DFT results

ScPSe (Pnma) was studied in DFT-r2SCAN, where its ε2^inter(0.5 eV) equals 4.1, its ε2^inter(0.75 eV) equals 5.4, its ε2^inter(1 eV) equals 5.2, its ε2^inter(1.25 eV) equals 9.5, its ε2^inter(1.5 eV) equals 9.4 and its ε2^inter(2 eV) equals 11.
Within DFT-r2SCAN, AlPuF6 (Fm-3m) is found to have a V/N of 17.2 Å³/atom.